When 1T-tantalum ditelluride (#164) is calculated with r2SCAN+rVV10, the ħω_p (largest principal component) is 4.63 eV and the average in-plane plasma frequency is 4.63 eV.

We ran r2SCAN+rVV10 on LaAuBi2 (P4/nmm) and found that its ħω_p (largest principal component) is 4.97 eV and its difference between the maximum and minimum plasma frequencies is 2.28 eV.

We ran r2SCAN+rVV10 on NaAl5Ge (#38) and found that its ħω_p (largest principal component) is 6.95 eV and its difference between the maximum and minimum plasma frequencies is 3.78 eV.

When thorium dicarbide (#5) is calculated with r2SCAN+rVV10, the ħω_p (largest principal component) is 5.77 eV and the difference between the maximum and minimum plasma frequencies is 3.93 eV.

We ran r2SCAN+rVV10 on La4Ge4Br (I-4m2) and found that its ħω_p (largest principal component) is 2.38 eV and its ratio of the second-smallest to the smallest plasma frequency is 3.5.

When Hf2BCl2 (P63/mmc) is calculated with r2SCAN+rVV10, the ħω_p (largest principal component) is 3.57 eV and the difference between the maximum and minimum plasma frequencies is 3.04 eV.

When BaAuIn3 (#107) is calculated with r2SCAN+rVV10, the ħω_p (largest principal component) is 5.49 eV and the difference between the maximum and minimum plasma frequencies is 0.85 eV.

When HfTa2Te2 (#107) is calculated with r2SCAN+rVV10, the ħω_p (largest principal component) is 3.26 eV and the average in-plane plasma frequency is 3.26 eV.

When Sr5Ag6Te2 (R-3m) is calculated with r2SCAN+rVV10, the ħω_p (largest principal component) is 4.48 eV and the difference between the maximum and minimum plasma frequencies is 3.95 eV.

We ran r2SCAN+rVV10 on Hf3Zr3CoTe2 (#189) and found that its ħω_p (largest principal component) is 5.22 eV and its difference between the maximum and minimum plasma frequencies is 3.65 eV.

We ran r2SCAN+rVV10 on CaCu4Al8 (I4/mmm) and found that its ħω_p (largest principal component) is 4.53 eV and its difference between the maximum and minimum plasma frequencies is 0.08 eV.

When Th2Pd2S (#139) is calculated with r2SCAN+rVV10, the ħω_p (largest principal component) is 4.28 eV and the difference between the maximum and minimum plasma frequencies is 3.38 eV.

We ran r2SCAN+rVV10 on CoCuAl6Te2 (#99) and found that its ħω_p (largest principal component) is 3.94 eV and its difference between the maximum and minimum plasma frequencies is 2.79 eV.

When ScHf2Os3Si3 (#38) is calculated with r2SCAN+rVV10, the ħω_p (largest principal component) is 6.39 eV and the difference between the maximum and minimum plasma frequencies is 4.77 eV.

We ran r2SCAN+rVV10 on PrPt4B (#191) and found that its ħω_p (largest principal component) is 5.68 eV and its difference between the maximum and minimum plasma frequencies is 3.01 eV.

When LaZnSb2 (#129) is calculated with r2SCAN+rVV10, the ħω_p (largest principal component) is 5.43 eV and the difference between the maximum and minimum plasma frequencies is 3.74 eV.

We ran r2SCAN+rVV10 on 6R-tantalum disulfide (#160) and found that its ħω_p (largest principal component) is 4.22 eV and its difference between the maximum and minimum plasma frequencies is 3.69 eV.

When HfTaPb5Te (#129) is calculated with r2SCAN+rVV10, the ħω_p (largest principal component) is 5.28 eV and the difference between the maximum and minimum plasma frequencies is 4.01 eV.

We ran r2SCAN+rVV10 on PdPt2In2Ga (#65) and found that its ħω_p (largest principal component) is 9.09 eV and its difference between the maximum and minimum plasma frequencies is 6.44 eV.

When K3Au4Zn5 (#160) is calculated with r2SCAN+rVV10, the ħω_p (largest principal component) is 4.21 eV and the difference between the maximum and minimum plasma frequencies is 0.68 eV.

We ran r2SCAN+rVV10 on CsPd5SnS2 (#123) and found that its ħω_p (largest principal component) is 3.04 eV and its difference between the maximum and minimum plasma frequencies is 2.30 eV.

When La3H8 (#71) is calculated with r2SCAN+rVV10, the ħω_p (largest principal component) is 2.95 eV and the difference between the maximum and minimum plasma frequencies is 1.48 eV.

When TlYO (P4/nmm) is calculated with r2SCAN+rVV10, the ħω_p (largest principal component) is 5.90 eV and the difference between the maximum and minimum plasma frequencies is 4.77 eV.

When LiSc3Zn8 (#47) is calculated with r2SCAN+rVV10, the ħω_p (largest principal component) is 5.49 eV and the difference between the maximum and minimum plasma frequencies is 2.99 eV.

When Ti2CSb2 (#139) is calculated with r2SCAN+rVV10, the ħω_p (largest principal component) is 3.76 eV and the average in-plane plasma frequency is 3.76 eV.

When Sc6Nb2C5 (R-3m) is calculated with r2SCAN+rVV10, the ħω_p (largest principal component) is 3.93 eV and the difference between the maximum and minimum plasma frequencies is 3.30 eV.

When Lu2ZrSb2 (P4/nmm) is calculated with r2SCAN+rVV10, the ħω_p (largest principal component) is 3.25 eV and the ratio of the second-smallest to the smallest plasma frequency is 4.6.

We ran r2SCAN+rVV10 on La2H5 (R-3m) and found that its ħω_p (largest principal component) is 3.06 eV and its difference between the maximum and minimum plasma frequencies is 0.79 eV.

We ran r2SCAN+rVV10 on SrPtGa4Si2 (#166) and found that its ħω_p (largest principal component) is 4.18 eV and its difference between the maximum and minimum plasma frequencies is 0.76 eV.

When RbCd6 (P-31m) is calculated with r2SCAN+rVV10, the ħω_p (largest principal component) is 6.46 eV and the difference between the maximum and minimum plasma frequencies is 5.35 eV.

When Li3Pt2BC (#187) is calculated with r2SCAN+rVV10, the ħω_p (largest principal component) is 7.31 eV and the difference between the maximum and minimum plasma frequencies is 6.11 eV.

We ran r2SCAN+rVV10 on Ba3RhN3 (P63/m) and found that its ħω_p (largest principal component) is 3.10 eV and its difference between the maximum and minimum plasma frequencies is 2.48 eV.